DFT results

Al2 Co1 Cu1 Ni1 (P3m1, No. 156)
functional: PET-OMat-S (machine-learned potential)
lowest ω_opt(Γ) (< 0 if imaginary): 135.7 cm-1

C2 Ge3 Sn5 (Cm, No. 8)
functional: PET-OMat-S (machine-learned potential)
lowest ω_opt(Γ) (< 0 if imaginary): 44.60 cm-1

C3 Mo1 Si1 Ti1 (P3m1, No. 156)
functional: r²SCAN
lowest ω_opt(Γ) (< 0 if imaginary): 73.77 cm-1

Ga4 O8 Si1 (C2/m, No. 12), (001) biaxial strain, ε = +3%
functional: GGA-PBEsol
lowest ω_opt(Γ) (< 0 if imaginary): 101.3 cm-1
mean clamped-ion dielectric constant: 3.886
zero-frequency electronic refractive index (directional average): 1.971

Al1 C1 Ta2 (R-3m, No. 166)
functional: GGA-PBEsol
lowest ω_opt(Γ) (< 0 if imaginary): 122.8 cm-1

NaLaTiO4 (P4/nmm)
functional: GGA-PBEsol
lowest ω_opt(Γ) (< 0 if imaginary): 66.65 cm-1

Ir1 Ta8 (I4/mmm, No. 139), constrained to the V8Ir lattice
functional: GGA-PBEsol
lowest ω_opt(Γ) (< 0 if imaginary): 137.8 cm-1

Ge1 Mg1 Pb3 Te5 (R3m, No. 160), constrained to the Pb3MgSnTe5 lattice
functional: GGA-PBEsol
lowest ω_opt(Γ) (< 0 if imaginary): 17.65 cm-1

Ge1 Si1 Sn1 (P-3m1, No. 164), shear strain of +3.6% between the [11-20] and [1-100] directions
functional: HSE
lowest ω_opt(Γ) (< 0 if imaginary): 44.28 cm-1

Cr2 W1 (Fd-3m, No. 227)
functional: HSE
lowest ω_opt(Γ) (< 0 if imaginary): 107.4 cm-1

CaCd2ZnSe4 (R3m), at 4 GPa
functional: GGA-PBEsol
lowest ω_opt(Γ) (< 0 if imaginary): -25.55 cm-1

LaBi4AgS8 (R3m), on the lattice of LaIn4AgS8
functional: r²SCAN
lowest ω_opt(Γ) (< 0 if imaginary): -29.20 cm-1

Zr2TiSi6 (C222)
functional: PET-OMat-S (machine-learned potential)
lowest ω_opt(Γ) (< 0 if imaginary): 107.3 cm-1

scheelite-type CaMoO4, (001) biaxial strain, ε = -1%
functional: r²SCAN
lowest ω_opt(Γ) (< 0 if imaginary): 108.8 cm-1
mean clamped-ion dielectric constant: 3.775
zero-frequency electronic refractive index (directional average): 1.943
signed birefringence (n_ε − n_ω): 0.007
observed: unstrained CaMoO4 (powellite, I41/a): size of the birefringence 0.011 (at 589 nm); unstrained CaMoO4 (powellite, tetragonal, I41/a): refractive index 1.974 (at 589 nm)

Y2Au2Al (Cmmm)
functional: r²SCAN
lowest ω_opt(Γ) (< 0 if imaginary): 70.06 cm-1

Cd2Zn2SeTe3 (Cm)
functional: PET-MAD-S 1.6 (machine-learned potential)
lowest ω_opt(Γ) (< 0 if imaginary): 34.25 cm-1

LiC2S2 (C2/m)
functional: r²SCAN
lowest ω_opt(Γ) (< 0 if imaginary): 53.33 cm-1

rock-salt ScN, uniaxially strained by +4.5% along [111]
functional: SOGGA
lowest ω_opt(Γ) (< 0 if imaginary): 275.0 cm-1

Bi1 Cu1 Sn1 (F-43m, No. 216)
functional: GGA-PBEsol
lowest ω_opt(Γ) (< 0 if imaginary): 87.91 cm-1

SrZn2In (F-43m), on the lattice of SrMg2In
functional: HISS
lowest ω_opt(Γ) (< 0 if imaginary): 35.68 cm-1

Gd1 O4 V1 (P4/nbm, No. 125), uniaxially strained by -3% along [110]
functional: MACE-MPA-0+D3(BJ) (machine-learned potential)
lowest ω_opt(Γ) (< 0 if imaginary): 48.61 cm-1

F6 K1 Rh1 Sr1 (P312, No. 149), (11-20) biaxial strain, ε = +1.5%
functional: r²SCAN
lowest ω_opt(Γ) (< 0 if imaginary): -52.66 cm-1
mean clamped-ion dielectric constant: 2.270
zero-frequency electronic refractive index (directional average): 1.507

Al2 Lu1 N3 (Imm2, No. 44)
functional: GGA-PBEsol
lowest ω_opt(Γ) (< 0 if imaginary): 157.3 cm-1

Bi2OSe2 (C2/m), on the lattice of Bi2OS2
functional: HSE06+D3(BJ)
lowest ω_opt(Γ) (< 0 if imaginary): 41.61 cm-1

S3 Sc2 (Pbcn, No. 60)
functional: r²SCAN
lowest ω_opt(Γ) (< 0 if imaginary): 60.97 cm-1

Ga1 Pd3 (Pm-3m, No. 221)
functional: GGA-PBEsol
lowest ω_opt(Γ) (< 0 if imaginary): 118.6 cm-1

Ba2 La2 O5 (C2/m, No. 12)
functional: MACE-MPA-0 (machine-learned potential)
lowest ω_opt(Γ) (< 0 if imaginary): 69.61 cm-1

In3BN3P (P3m1), +2% biaxial strain in the (11-20) plane, other dimensions held
functional: GGA-PBEsol
lowest ω_opt(Γ) (< 0 if imaginary): 59.82 cm-1

Ta2NbAsN2 (Amm2)
functional: HSE12s
lowest ω_opt(Γ) (< 0 if imaginary): 162.4 cm-1

Br2 Cl1 H1 K4 (P2/m, No. 10), (001) plane strained biaxially by +2.25%, remaining dimensions unchanged
functional: r²SCAN
lowest ω_opt(Γ) (< 0 if imaginary): 45.72 cm-1
mean clamped-ion dielectric constant: 2.391
zero-frequency electronic refractive index (directional average): 1.546

Cd2 O4 Si1 (I4/mmm, No. 139), constrained to the Sr2SiO4 lattice
functional: HSE
lowest ω_opt(Γ) (< 0 if imaginary): -65.29 cm-1

Mg1 N4 W1 Zn2 (I-42m, No. 121)
functional: PET-OMat-S (machine-learned potential)
lowest ω_opt(Γ) (< 0 if imaginary): 148.8 cm-1